First-principles data

r2SCAN+rVV10 predicts that the reaction F* + BF2* → BF3 (ligand's removal by a reducing agent's fragment; following BF3 → BF2* + F*; the grafted B is bonded to one Al of the surface) on unpassivated Al(111) surface (periodic surface cell, 1.10 nm²) (remark: not checked against measurements) has an activation energy barrier (E$_{a}$) of 0.03 eV and an energy barrier of the reverse surface reaction, from adsorbed products of 0.08 eV.
RPBE on rescaled r2SCAN geometries predicts that an unsupported 3.02-nm-thick nanosheet with (0001) faces, made of molybdenum phosphide (P-6m2, #187) (19-atomic-layer slab, Mo termination on both surfaces, ordered N overlayer adsorbed on the upper one at a coverage of 5.5 atoms/nm², 300 K, current ∥ [11-20]) (remark: not checked against measurements) has a ballistic Landauer conductance per unit width at μ − E$_{F}$ = -0.2 eV of 19.1 G₀/nm, a ballistic Landauer conductance per unit width at μ − E$_{F}$ = -0.1 eV of 20.0 G₀/nm, a ballistic Landauer conductance per unit width at μ − E$_{F}$ = +0.1 eV of 18.9 G₀/nm and a ballistic Landauer conductance per unit width at μ − E$_{F}$ = +0.2 eV of 17.9 G₀/nm.
r2SCAN predicts that Ni at the bcc Mo Σ5 (210)[001] symmetric tilt GB (one impurity atom per 0.89 nm²) (remark: only its sign was checked against measurements) has a change in Griffith work of interfacial separation per solute atom (Rice-Wang, negative if embrittling), solute at the energetically preferred site on either fracture surface of -0.10 eV and a change in work of separation per unit area (solute at its most stable site on either fracture surface) of -0.02 J m⁻².
r2SCAN+rVV10 predicts that the short-circuited TiN(111)/Pca2_1-Hf$_{0.5}$Zr$_{0.5}$O$_{2}$(001)/TiN(111) heterostructure with each electrode terminated by its Ti plane (8 cation planes thick, ordered alloy, rock-salt TiN strained to fit the film, abrupt single-domain model, polarization counted from cubic fluorite, with Ru in place of the metal of the electrode's first plane at its top interface, polarized toward the top interface, at the interface that the polarization points toward) (remark: not checked against measurements; the film reconstructed here) has an areal density of O(film)–Ru(electrode) contacts of 6.3 per nm², a d$_{min}$(O_film–Ru_electrode) of 2.13 Å, an average O(film)–Ru(electrode) contact distance of 2.25 Å, an areal density of Zr(film)–Ru(electrode) contacts of 13.9 per nm², a d$_{min}$(Zr_film–Ru_electrode) of 2.64 Å and an average Zr(film)–Ru(electrode) contact distance of 3.22 Å.
r2SCAN gives a Zn atom (bonded to 4 O; 2.58 Å from the defect) at interstitial H (charge +1; as a hydroxyl; nearest metals Zn at 2.4 Å, Zn at 2.4 Å, Zn at 2.6 Å, Zn at 2.6 Å and In at 2.6 Å) in amorphous In-Zn mixed oxide with a molar In-to-Zn ratio of 1:3 (remark: such values missed their lab check; a learned potential made the glass) a ⁶⁷Zn quadrupolar coupling constant C_Q of 23.6 MHz and an EFG tensor asymmetry of 0.39.
PBEsol gives randomly placed Pt atoms on Co sites in CoSi2 (Fm-3m) (2.9 per 100 lattice sites, or 9% of the Co sites) a r.m.s. atomic displacement √⟨u²⟩ relative to the lattice sites of 0.08 Å and a maximum principal strain relative to the perfect crystal at equal volume, in any cell, ±2 percentage points of 0.5 %.
LAK on r2SCAN geometries predicts that an O atom (bonded to 3 In; 2.43 Å from the defect) at an O vacancy with one H 2.8 Å away (charge -1; as H on metal; the missing O was bonded to 3 In; the metals nearest to the vacant site are In at 1.9 Å, In at 2.0 Å, In at 2.5 Å, In at 3.1 Å and In at 3.2 Å) in non-crystalline In–Ga–Zn oxide with [In]:[Ga]:[Zn] = 4:2:3 (remark: such values missed their lab check; a learned potential made the glass; metals trap two of the electrons, and in HSE06 such forms are almost never as stable as charge +1) has a C_Q(¹⁷O) of 5.48 MHz.
rev-vdW-DF2 predicts that the reaction Hf(NH2)Cp2Cl* → HfCp2Cl* + NH2* on Hf/N-terminated HfN(100) has a length of the breaking Hf-N bond in the transition state of 2.94 Å, a rigid-slab imaginary frequency at the first-order saddle point, given as a positive number of 191 cm-1, a net Bader charge of the adsorbate at the transition state of -1.50 e and a ΔZPE‡ (forward) of -0.07 eV.
ωB97M-V/C-PCM//B3LYP-D4 with no outer waters and a literature proton hydration energy gives the aqueous equilibrium [ScF2(H2O)4]⁺ ⇌ [ScF2(OH)(H2O)3] + H⁺ (remark: the same calculation in ωB97M-V/SMD missed its lab check) an acid dissociation constant (pKa) at 25 °C of 2.5.
r2SCAN ΔSCF on HSE06 geometries gives a Hf atom (bonded to 5 O at 1.99 to 2.24 Å; 2.1 Å from the defect's centre; 3.0 Å into the amorphous HfO2 from the interface) at an O vacancy (charge 0; 3.2 Å into the amorphous HfO2 from the interface) in a stack of HfO2 on Si(001) (remark: atoms' shifts narrowly missed their lab check; one small model of the interface; the frozen core made Hf's shifts 21% too large in test molecules) a Hf 4f core-level shift relative to the same atom in the defect-free structure of -0.66 eV.
r2SCAN+rVV10 gives the reaction Si-H + CH3OH → Si-OCH3 + H2 of one molecule with one Si-H bond in hydrogenated amorphous silicon carbide (SiC:H) with 42% H (modelled as Si40C44H60) (at one 1.5 Å bond picked for a low transition state and for a low product, with the attacked Si bonded to 1 H and 3 C, and the leaving H to 1 Si) (remark: the glass is a bond-switching model) a ZPE correction to the energy of the reactant complex (relative to the isolated molecule and pristine glass) of 0.07 eV, a zero-point energy correction to the transition-state energy relative to the free gas and the empty glass of -0.07 eV and a zero-point contribution to the reaction energy (referenced to the isolated molecule and the empty glass, by-product in the gas phase) of -0.18 eV.
r2SCAN with semicore states predicts that a Ga atom (bonded to 5 O at 1.85 to 1.98 Å) in non-crystalline In–Ga–Zn oxide with [In]:[Ga]:[Zn] = 2:1:1 (defect-free quenched configuration #8) (remark: such values missed their lab check; a learned potential made the glass) has a ⁷¹Ga quadrupole coupling constant (C_Q) of 10.0 MHz.
HSE06 gives V_O + H near the interface of o-Hf$_{0.5}$Zr$_{0.5}$O$_{2}$(100) on amorphous SiO$_{2}$ (a-SiO$_{2}$ side of interface 1, d = 0.6 Å) (remark: one site in one model; the passivant doesn't stay bonded at the defect) a net magnetic moment (spin only) in charge state +3 of 0.00 Bohr magnetons, a closest-neighbor bond length of the H atom, to O, charge state +3 of 0.969 Å and an atomic charge of H in the intrinsic atomic orbital basis, charge state +3 of 0.43 e.
rev-vdW-DF2//r2SCAN+rVV10 predicts that the etch step HF(g) → F (on 1 Al) + H (on 1 O), with the surface's O-Al and O-Al parted (HF splitting its H-F bond, starting over Al and O) on a-Al$_{2}$O$_{3}$ with 7.2 F atoms/nm² (supercell cross-section 1.11 nm²) (remark: not checked against measurements; one patch of a glass that a learned potential made; other bonds change too; the surface is metastable, as it has a lower form) has a ΔE$_{min}$ of the same dissociation, separated reactants → lowest product found, any bonding of -1.85 eV.
PBEsol gives the band of the rock of CH3 bonded to N (the lower in wavenumber of 2 such; 2 modes per cell) at the reacting site before the step N-Hf(NH2)(NEtMe)2* + NH3 → N-Hf(NH2)2(NEtMe)* + HNEtMe (earlier: Hf(NEtMe)4 binds at N-H and loses NEtMe as HNEtMe, then NH3 replaces the grafted group's NEtMe with NH2, releasing HNEtMe) on β-Si3N4(0001) with 6.0 NH2 and 6.0 NH per nm² (1.5 nm² cell) (remark: such values missed their lab check in r2SCAN+rVV10) a harmonic vibrational frequency (intensity-weighted average) of 1074 cm-1.
r2SCAN+rVV10 on rescaled rev-vdW-DF2 geometries gives subsurface O migration toward the (10-11) surface of Ru (least strongly bound atom of the O adlayer (15.1 nm⁻², 10 per cell), from its lowest-energy site within 2.15 Å below the surface to its lowest-energy adsorption site, other adatoms remaining on the surface) (remark: not checked against measurements; a lower route may have been missed; the highest saddle may be that of a move along the surface) an E$_{a}$ (overall, without ZPE) of 1.35 eV.
BEEF-vdW on rev-vdW-DF2 geometries gives an ordered monolayer of the phosphonic acid C12H11O3P (R-PO(OH)2 → RPO3H* + ½ H2, R = biphenyl-4-yl) on clean Ta(110) single-crystal surface (3.72 × 10¹⁴ molecules/cm², 2 per cell) (remark: this kind of calculation missed its lab check; such changes were mostly too negative) a coating-induced work function change of -2.27 eV.
r2SCAN+rVV10 gives the etch step (*GeH)(*Si)2Si(OH) + HCl(g) → (*GeH)(*Si)2SiCl + H2O(g) (HCl replacing OH) on Si$_{0.5}$Ge$_{0.5}$(100) surface with OH on the Si atom and H on the Ge atom of every dimer, on alternating sides of the dimer row (reactant geometry at Si: r(Si–O) = 1.66, r(Si–Si) = 2.35 and 2.36, r(Si–Ge) = 2.47 Å, scissile bond 1.66 Å, A$_{cell}$ = 1.22 nm²) (remark: one random arrangement of the alloy) a difference in outward supercell dipole between the transition state and the starting surface (TS minus surface) of -0.01 e Å, a q$_{Hirshfeld}$(reacting Si, TS) of 0.15 e, a q$_{Hirshfeld}$(reacting O, TS) of -0.15 e, a q$_{Hirshfeld}$(reacting Cl, TS) of -0.21 e, a q$_{Hirshfeld}$(reacting H, TS) of 0.16 e and a change in perpendicular dipole moment per cell from the starting surface to the end of the step (positive towards the vacuum, any evolved gas removed) of -0.13 e Å.
HSE06 gives the La$_{\mathrm{Zr}}$–H$_{\mathrm{i}}$ center in zirconium silicate (I4$_{1}$/amd, #141) (ground-state structure at each charge state q) (remark: the pair may not be bound; not checked against measurements) a relaxation volume (charge state -2, electron reservoir at the VBM) of 20.7 Å³, a relaxation volume of the defect with charge -2, electron chemical potential at the CBM of 11.9 Å³, a gradient of formation energy against tensile biaxial strain, (001) plane, charge -2, p-type limit (E$_{F}$ at VBM) of -344 meV/%, a minimum ∂E$_{form}$/∂ε over orientations, uniaxial tension along [100] with lateral relaxation, charge state -2, Fermi level at E$_{v}$ of -179 meV/% and a maximum strain derivative of the defect formation energy over orientations, uniaxial tension along [100], charge state -2, Fermi level at the VBM of -150 meV/%.
HSE06 predicts that nitrogen vacancy near the Si$_{3}$N$_{4}$/GaN(1-100) interface (1.6 Å from the interface 2 plane, in GaN, coordinated to 4 Ga) (remark: one site in one model) has a net magnetic moment (spin only) in charge state +3 of 0.00 Bohr magnetons and a minimum Ga–Ga distance across the vacancy (q = +3) of 3.90 Å.
PBEsol ΔSCF on HSE06 geometries predicts that an O atom (bonded to 1 S at 1.61 Å, 1 Al at 1.93 Å and 1 In at 2.35 Å; bonded to the added S; 1.8 Å into the amorphous In3GaZn2O8 from the interface) at an O vacancy with added S (charge +6; 1.1 Å into the amorphous In3GaZn2O8 from the interface) in a stack of a-Al$_{2}$O$_{3}$ on a-In$_{3}$GaZn$_{2}$O$_{8}$ (remark: atoms' shifts narrowly missed their lab check; one small model of the interface; includes a wider rearrangement of the stack; an unsure alignment; atoms move off their sites; the passivant doesn't stay bonded at the defect) has an O 1s binding energy shift relative to the average inside the defect-free amorphous In$_{3}$GaZn$_{2}$O$_{8}$ of 4.08 eV, an initial-state part of ΔE$_{B}$(O 1s) w.r.t. the mean E$_{B}$ of interior sites in amorphous In$_{3}$GaZn$_{2}$O$_{8}$ with the defect absent of 3.64 eV and a screening contribution to the O 1s binding-energy shift with respect to the average inside the a-In$_{3}$GaZn$_{2}$O$_{8}$ without the defect of 0.44 eV.
r2SCAN predicts that an extra Mo atom in amorphous ZrO2 (mean over cells' lowest sites) (remark: not checked against measurements; a learned potential made the glass; an electronic state is unsure; charge or spin leaves the guest in some cells) has a (2+/0) defect level above the top of the valence band of 3.24 eV.
PBEsol gives cadmium telluride (F-43m, #216) (under (001)[100] shear, all other stress components relaxed) a true stress in shear at 28% strain of 4.01 GPa.
r2SCAN+rVV10 gives S-adsorbed Ge(100) (θ = 1.6 S/nm², clean starting surface: p(2×2), buckled dimers) (1.28 nm^2 surface supercell) (remark: a rebuilt layer, which a real surface needn't reach; from a provisional projection) a mean S-Ge ICOHP for added sulfur bonded to 3 Ge of -4.09 eV and a mean ICOBI per S–Ge bond, added S with 3 Ge neighbours of 0.74.
rev-vdW-DF2 gives an antiparallel bilayer of CdI2-type ZnBr2 on ZrS2 in AbC CbA stacking (stacking notation starts at the bottom, capitals mark anions, common in-plane lattice imposed on the layers) (remark: not checked against measurements; sensitive to the choice of valence shells) an energy measured from that of the AbC AcB stacking sequence of 61.29 meV per unit cell and a vertical separation between the closest atomic planes of neighboring layers of 3.635 Å.
transition-state theory on RPBE-D3(0) on r2SCAN+rVV10 geometries predicts that a defect-free freestanding 1H-MoTe$_{2}$ monolayer with one Ne atom on it (remark: not checked against measurements; rough, by a factor of ten or more; no tunnelling) has a log₁₀ of the per-pore translocation rate in s⁻¹ from gas at 25 °C and 1 bar of -91.9 and a log₁₀ of the per-pore translocation rate in s⁻¹ from gas at 400 °C and 1 bar of -37.3.
r2SCAN molecular dynamics gives the recoil ejection of SiHCl2 from the surface of Si(110), with one H on each top Si atom, then modified (added HCl: 1.6 per nm²) (kick along the outward normal to the group SiHCl2 as a whole, which has 1 Si-Si bond to the surface and whose Si lies 1.09 Å below the highest atom, 1.25 nm² cell at 0 K, one trajectory after a recoil of 4.212 eV) a max. SiHCl$_{2}$ restoring force of 2.02 eV/Å, a SiHCl$_{2}$ displacement along the outward normal at peak force of 0.950 Å, an ejection angle from the surface normal as the SiHCl$_{2}$ clears the surface of 15 degrees, a lateral kinetic energy of SiHCl$_{2}$ as it clears the surface of 0.01 eV, a KE_rot + KE_vib of SiHCl$_{2}$ as it clears the surface of 0.07 eV and a slab KE as the SiHCl$_{2}$ fragment clears the surface of 0.63 eV.
r2SCAN+rVV10 gives one Sc atom on a free-standing octahedral (1T) HfSe$_{2}$ monolayer missing one Se atom from its upper face (adatom binding site reached from the lower side) (remark: the spin state depends on the k-mesh) a Hirshfeld magnetic moment of Sc of 0.26 Bohr magnetons and a M$_{tot}$ of 3 Bohr magnetons.
DD-RSH-CAM predicts that Cr$_{\mathrm{i}}$ in Al$_{4}$Sb$_{3}$As (P-43m, #215) (alloy with an ordered atomic arrangement) (remark: a lower state may be missing; a further charge may be stable; this method missed its lab check) has a minimum stable charge state of 0.00 e.
transition-state theory on RPBE//r2SCAN+rVV10 predicts that the etch step Br2(g) → Br (on 1 O) + Br (on 1 W) (Br2 breaking its Br-Br bond) on bare (001) surface of monoclinic WO$_{3}$ (1.08 nm^2 surface supercell) (remark: not checked against measurements) has a lg(r/s⁻¹) per free surface site at 25 °C, starting from the gas at a pressure of 1 Torr of -36.2, a lg(r/s⁻¹) per free surface site at 250 °C, starting from the gas at a pressure of 1 Torr of -20.1 and a lg(r/s⁻¹) per free surface site at 600 °C, starting from the gas at a pressure of 1 Torr of -11.3.
r2SCAN gives an Ag atom inserted into amorphous Mo$_{2}$C (inserted into the largest voids, then relaxed, average over sites) (remark: this method missed its lab check; a learned potential made the glass; other atoms move most in some hops; single hops understate the barrier to diffusion) a single-hop diffusion barrier, easiest hop of 2.13 eV and a solution energy at the transition state of the lowest-barrier hop (bulk Ag reference) of 4.73 eV.
HSE06 predicts that the P$_{\mathrm{N}}$–P$_{\mathrm{N}}$ center in alpha-gallium nitride (charge +1, spin 1/2, about Cs symmetry, nucleus: Ga with 4 N at 1.93 to 1.95 Å, 5.04 Å from the atom with the most spin, mean of 2 alike) (remark: this charge is never the stable one; the isotropic part lacks core polarization) has a Fermi contact term for ⁶⁹Ga of 4.48 MHz and a Ga-69 dipolar hyperfine constant A$_{dip}$ (A∥ = A$_{iso}$ + 2A_dip) of 2.77 MHz.